Calculated properties

Cu$_2$LaLuO$_2$Se$_2$ [P4mm, tetragonal] (-2.4% uniaxial strain along [100]) was studied in r2SCAN, where its E(ε) − E(0) equals 4.558 meV/atom and its σ (uniaxial, tension positive) equals -3.582 GPa.
Within MACE-MPA-0 (machine-learned potential), LiO$_6$Sc$_2$Ta [R3, rhombohedral] (+1.5% biaxial strain in the (0001) plane) is found to have an E(ε) − E(0) of 4.654 meV/atom and an avg. in-plane stress (+ = tension) of 4.108 GPa.
Within r2SCAN, sodium zinc arsenate [I$\bar{4}$, tetragonal] (-1% uniaxial strain along [100]) is found to have an E(ε) − E(0) of 0.148 meV/atom and a σ (uniaxial, tension positive) of -0.330 GPa.
Within PBEsol, InNaSe$_2$ [P$\bar{3}$m1, trigonal] (-3% biaxial strain in the (0001) plane, other dimensions held) is found to have an E(ε) − E(0) of 17.09 meV/atom and an avg. in-plane stress (+ = tension) of -4.089 GPa.
nickel disilicide [Fm$\bar{3}$m, cubic] (+1.5% biaxial strain in the (110) plane) was studied in MACE-MPA-0 (machine-learned potential), where its E(ε) − E(0) equals 3.912 meV/atom and its avg. in-plane stress (+ = tension) equals 3.011 GPa.
Mg4SnSe2Te3 [R3m] (-2% biaxial strain in the (0001) plane) was studied in PET-OMat-S (machine-learned potential), where its E(ε) − E(0) equals 6.050 meV/atom and its avg. in-plane stress (+ = tension) equals -1.948 GPa.
Within r2SCAN+D3(BJ)-ATM, YGaAl2N4 [Pmm2] (+1.2% uniaxial strain along [010]) is found to have an E(ε) − E(0) of 0.699 meV/atom and a σ (uniaxial, tension positive) of 1.504 GPa.
BeSTeZn [R3m, rhombohedral] (-0.8% uniaxial strain along [0001]) was studied in mBEEF, where its E(ε) − E(0) equals 0.437 meV/atom and its σ (uniaxial, tension positive) equals -0.951 GPa.